GGA-PBEsol run on Ca3Ni7SiGe [R-3m], R-3m order with 100% unlike pairs finished: B_0 = 110 GPa
SevenNet-0 (machine-learned potential) run on Fe₉ScY₂ [R3̄m, no. 166] finished: B_0 = 95 GPa
MACE-MPA-0 (machine-learned potential) run on Pd₂NpSi₂ [I4/mmm, no. 139] (remark: not the ground state) finished: B_0 = 133 GPa
r²SCAN run on Rh4NiPtAl6 [C2/m] finished: B_0 = 204 GPa
SevenNet-l3i5 (machine-learned potential) run on InAl4P4Sb [Imm2], on the lattice of InAl4P4As finished: B_0 = 81 GPa
PET-OMat-S (machine-learned potential) run on ZnLi₃ [Fm3̄m, no. 225] finished: B_0 = 22 GPa
r²SCAN run on LaPt2Zn2 [P4/mmm] finished: B_0 = 120 GPa
PET-OMat-S (machine-learned potential) run on BiSnCu [Fddd, no. 70] finished: B_0 = 57 GPa